First-principles data

compound & case & method & remark & electric quadrupole coupling constant C_Q of the O-17 nucleus [MHz] \\
\hline
InGaZnO$_4$ in the amorphous state & O atom (bonded to 2 In and 1 Ga; 2.54 Å from the defect) at interstitial H (charge +1; as a hydroxyl; nearest metals In at 2.6 Å, In at 2.7 Å, Ga at 3.0 Å, Ga at 3.0 Å and Zn at 3.4 Å) & LAK on r2SCAN geometries & such values missed their lab check; a learned potential made the glass & 4.00 \\